* IrY2Ge6 (Cmce, no. 64), (0 0 1) surface plane: r²SCAN (remark: on (001), next to Ge) r2SCAN dissociative adsorption energy of H2 (adjacent fragments) -0.68 eV
* Mg2YLuO4F2 (R3m, no. 160): HSE06+D3 calculated band gap 5.3 eV